DFT results

Calculations on hexagonal perovskite barium nickelate with two-component LDA yield a positron lifetime in the perfect crystal of 155 ps.